Calculations on a Ga atom (bonded to 4 O; 2.50 Å from the defect) at an O vacancy (charge 0; the missing O was bonded to 2 Ga and 1 Zn; nearest metals Zn at 1.5 Å, Ga at 1.6 Å, Ga at 2.5 Å, Zn at 3.0 Å and Ga at 3.3 Å) in Ga-Zn-O in the amorphous phase (Ga:Zn at. ratio 1:1) with HSE06 on r2SCAN geometries (remark: such values missed their lab check; a learned potential made the glass) yield a C_Q(⁷¹Ga) of 20.3 MHz.
With r2SCAN, we obtain for a Ga atom (bonded to 5 O; to 4 O without the defect; 3.72 Å from the defect) at interstitial H (charge -1; as H on metal; nearest metals Ga at 1.5 Å, Ga at 2.6 Å, Ga at 3.4 Å, Ga at 3.4 Å and Ga at 3.5 Å) in Ga2O3 (amorphous) (remark: such values missed their lab check; a learned potential made the glass; usually not the lowest form at this charge) a C_Q(⁷¹Ga) of 19.5 MHz and an electric-field-gradient (EFG) asymmetry η of 0.73.